Relaxed structures from a DFT study of the reaction Ga(C2H5)3(g) → Ga(C2H5)2* + C2H5* (dissociative adsorption; Ga(C2H5)2 goes to the Sb atom and C2H5 to the Ga atom) at two bonded surface atoms (bare Ga and bare Sb) on clean GaSb(110)

They can include metastable forms and reference structures, such as a clean host or a free molecule. Learned potentials proposed many of the starting structures, and made any amorphous part.

A slab (C6Ga31H27Sb30), relaxed in r2SCAN+rVV10 with the first 24 atoms held:
94
Lattice="12.9505 0 0 0 12.2098 0 0 0 30" pbc="T T F"
H 2.158 3.586 6
H 6.475 3.586 6
H 10.792 3.586 6
H 2.158 9.691 6
H 6.475 9.691 6
H 10.792 9.691 6
H 0 0.906 6.122
H 4.317 0.906 6.122
H 8.634 0.906 6.122
H 0 7.011 6.122
H 4.317 7.011 6.122
H 8.634 7.011 6.122
Ga 0 0 7.404
Ga 4.317 0 7.404
Ga 8.634 0 7.404
Sb 2.158 4.579 7.404
Sb 6.475 4.579 7.404
Sb 10.792 4.579 7.404
Ga 0 6.105 7.404
Ga 4.317 6.105 7.404
Ga 8.634 6.105 7.404
Sb 2.158 10.684 7.404
Sb 6.475 10.684 7.404
Sb 10.792 10.684 7.404
Ga 2.156 2.969 9.511
Ga 6.478 2.972 9.519
Ga 10.792 2.969 9.516
Ga 2.159 9.077 9.517
Ga 6.479 9.08 9.522
Ga 10.788 9.08 9.525
Sb -0.001 1.443 9.576
Sb 4.318 1.448 9.575
Sb 8.633 1.447 9.575
Sb 8.634 7.549 9.578
Sb 4.32 7.554 9.573
Sb 12.948 7.555 9.572
Sb 2.159 4.486 11.69
Sb 6.486 4.472 11.716
Sb 10.791 4.472 11.708
Ga 4.331 6.001 11.692
Ga 8.641 6.018 11.717
Ga 12.94 6.011 11.696
Sb 2.157 10.58 11.702
Sb 6.477 10.585 11.713
Sb 10.783 10.589 11.716
Ga 4.317 12.112 11.699
Ga 8.63 12.127 11.71
Ga 12.945 12.111 11.703
Sb 4.325 7.569 13.823
Sb 12.929 7.599 13.82
Sb 0 1.426 13.851
Sb 4.316 1.436 13.852
Sb 8.637 1.462 13.867
Ga 2.148 2.957 13.865
Ga 6.467 2.991 13.941
Ga 10.809 2.991 13.929
Sb 8.644 7.59 13.859
Ga 2.163 9.101 13.921
Ga 6.479 9.122 13.948
Ga 10.79 9.165 13.976
Ga 4.377 5.606 15.533
Ga 8.615 5.58 15.524
Ga 12.857 5.626 15.508
Ga 4.306 11.666 15.576
Ga 8.65 11.682 15.568
Ga 0.056 11.802 15.738
Sb 2.128 4.376 16.123
Sb 6.479 4.263 16.307
Sb 10.762 4.274 16.284
Sb 2.173 10.301 16.265
Sb 6.485 10.385 16.301
Sb 10.816 10.419 16.335
H 1.24 0.904 17.044
H 4.176 1.583 17.186
H 12.568 1.661 17.338
C 0.543 1.301 17.8
C 4.119 1.297 18.248
H 3.562 0.357 18.311
Ga 1.609 2.902 18.481
H 5.145 1.09 18.572
H 12.739 11.638 18.716
H 12.65 4.559 18.95
H 1.762 6.045 18.924
C 0.315 0.353 18.977
C 3.445 2.398 19.062
H 4.063 3.301 19.053
H 1.264 0.061 19.434
C 0.607 4.283 19.495
H 12.672 0.845 19.75
C 1.439 5.52 19.828
H 3.379 2.089 20.112
H 0.265 3.8 20.419
H 2.344 5.259 20.383
H 0.883 6.242 20.434

A slab (C6Ga31H27Sb30), relaxed in r2SCAN+rVV10 with the first 24 atoms held:
94
Lattice="12.9505 0 0 0 12.2098 0 0 0 30" pbc="T T F"
H 2.158 3.586 6
H 6.475 3.586 6
H 10.792 3.586 6
H 2.158 9.691 6
H 6.475 9.691 6
H 10.792 9.691 6
H 0 0.906 6.122
H 4.317 0.906 6.122
H 8.634 0.906 6.122
H 0 7.011 6.122
H 4.317 7.011 6.122
H 8.634 7.011 6.122
Ga 0 0 7.404
Ga 4.317 0 7.404
Ga 8.634 0 7.404
Sb 2.158 4.579 7.404
Sb 6.475 4.579 7.404
Sb 10.792 4.579 7.404
Ga 0 6.105 7.404
Ga 4.317 6.105 7.404
Ga 8.634 6.105 7.404
Sb 2.158 10.684 7.404
Sb 6.475 10.684 7.404
Sb 10.792 10.684 7.404
Ga 2.159 2.969 9.511
Ga 6.478 2.97 9.518
Ga 10.79 2.972 9.52
Ga 2.158 9.077 9.517
Ga 6.479 9.08 9.525
Ga 10.789 9.08 9.524
Sb -0.001 1.447 9.573
Sb 4.318 1.446 9.574
Sb 8.635 1.445 9.576
Sb 8.634 7.55 9.577
Sb 4.319 7.555 9.572
Sb 12.948 7.553 9.573
Sb 2.159 4.486 11.691
Sb 6.482 4.471 11.711
Sb 10.785 4.473 11.715
Ga 4.33 6.005 11.692
Ga 8.633 6.02 11.716
Ga 12.938 6.005 11.697
Sb 2.156 10.579 11.701
Sb 6.481 10.587 11.716
Sb 10.79 10.585 11.717
Ga 4.318 12.108 11.696
Ga 8.636 12.125 11.713
Ga 12.948 12.115 11.697
Sb 4.315 1.427 13.844
Sb 12.948 1.436 13.843
Sb 4.331 7.584 13.819
Sb 12.942 7.578 13.828
Sb 8.632 1.461 13.87
Ga 2.16 2.959 13.867
Ga 6.459 2.988 13.933
Ga 10.802 2.993 13.941
Sb 8.634 7.593 13.857
Ga 2.161 9.102 13.921
Ga 6.477 9.146 13.967
Ga 10.793 9.138 13.964
Ga 4.402 5.616 15.516
Ga 8.64 5.586 15.524
Ga 12.881 5.607 15.53
Ga 0.013 11.73 15.641
Ga 8.627 11.682 15.574
Ga 4.289 11.747 15.676
Sb 2.17 4.374 16.135
Sb 6.499 4.272 16.291
Sb 10.776 4.272 16.304
Sb 2.152 10.312 16.255
Sb 6.465 10.4 16.328
Sb 10.791 10.399 16.321
H 4.307 1.765 16.932
H 0.868 0.885 16.974
H 12.656 2.029 17.679
H 3.54 0.405 17.808
C 0.584 1.42 17.904
C 3.915 1.438 17.904
Ga 2.24 2.51 18.265
H 5.878 0.914 18.733
H 12.425 12.009 18.904
C 4.998 1.52 18.974
H 0.795 5.209 19.041
C 0.336 0.457 19.061
H 5.341 2.548 19.103
H 1.202 12.023 19.242
C 2.159 3.71 19.841
H 4.621 1.179 19.941
H 12.937 3.901 19.888
H 3.04 4.357 19.856
C 0.876 4.536 19.901
H 0.151 1.013 19.984
H 2.239 3.07 20.728
H 0.821 5.158 20.799

A slab (C6Ga31H27Sb30), relaxed in r2SCAN+rVV10 with the first 24 atoms held:
94
Lattice="12.9505 0 0 0 12.2098 0 0 0 30" pbc="T T F"
H 2.158 3.586 6
H 6.475 3.586 6
H 10.792 3.586 6
H 2.158 9.691 6
H 6.475 9.691 6
H 10.792 9.691 6
H 0 0.906 6.122
H 4.317 0.906 6.122
H 8.634 0.906 6.122
H 0 7.011 6.122
H 4.317 7.011 6.122
H 8.634 7.011 6.122
Ga 0 0 7.404
Ga 4.317 0 7.404
Ga 8.634 0 7.404
Sb 2.158 4.579 7.404
Sb 6.475 4.579 7.404
Sb 10.792 4.579 7.404
Ga 0 6.105 7.404
Ga 4.317 6.105 7.404
Ga 8.634 6.105 7.404
Sb 2.158 10.684 7.404
Sb 6.475 10.684 7.404
Sb 10.792 10.684 7.404
Ga 2.159 2.969 9.511
Ga 6.478 2.97 9.518
Ga 10.789 2.971 9.519
Ga 2.157 9.076 9.515
Ga 6.479 9.08 9.524
Ga 10.789 9.081 9.525
Sb 4.318 1.445 9.573
Sb 8.634 1.444 9.577
Sb 12.949 1.446 9.574
Sb 8.634 7.55 9.577
Sb 4.319 7.555 9.572
Sb 12.947 7.553 9.573
Sb 2.159 4.488 11.689
Sb 6.481 4.474 11.711
Sb 10.784 4.474 11.713
Ga 4.329 6.009 11.696
Ga 8.632 6.022 11.718
Ga 12.938 6.006 11.697
Sb 2.156 10.577 11.7
Sb 6.481 10.584 11.717
Sb 10.791 10.582 11.72
Ga 4.319 12.105 11.692
Ga 8.636 12.121 11.713
Ga 12.948 12.112 11.697
Sb 0 1.441 13.841
Sb 4.317 1.424 13.837
Sb 4.329 7.585 13.826
Sb 12.944 7.569 13.835
Sb 8.63 1.461 13.865
Ga 2.165 2.96 13.863
Ga 6.457 2.989 13.93
Ga 10.8 2.991 13.933
Sb 8.633 7.594 13.861
Ga 2.156 9.102 13.922
Ga 6.476 9.148 13.973
Ga 10.796 9.135 13.97
Ga 4.398 5.61 15.519
Ga 8.641 5.585 15.524
Ga 12.887 5.589 15.53
Ga 0.018 11.73 15.629
Ga 8.627 11.687 15.574
Ga 4.29 11.767 15.693
Sb 2.176 4.357 16.142
Sb 6.499 4.269 16.29
Sb 10.775 4.262 16.297
Sb 2.152 10.32 16.253
Sb 6.465 10.407 16.33
Sb 10.794 10.41 16.322
H 4.305 1.76 16.888
H 0.811 0.978 17.02
H 3.53 0.383 17.746
C 3.947 1.397 17.862
H 12.69 2.06 17.916
C 0.632 1.437 18.015
Ga 2.306 2.509 18.308
H 5.956 0.853 18.564
C 5.072 1.412 18.891
H 12.568 11.906 18.902
C 0.459 0.37 19.095
H 5.396 2.434 19.097
H 1.351 11.955 19.196
H 3.415 4.324 19.708
H 1.676 4.531 19.733
H 4.744 0.976 19.837
C 2.469 3.783 19.821
H 0.28 0.836 20.066
C 2.408 3.104 21.191
H 3.184 2.342 21.303
H 1.447 2.61 21.352
H 2.542 3.819 22.008
